{"compound": "B2O7Si2", "space_group": "Pmn21", "method": "HSE", "magnetic moment [μB/atom]": 0.00}
{"compound": "AlFe14Ga", "space_group": "Cmmm", "method": "r²SCAN", "magnetic moment [μB/atom]": 2.25}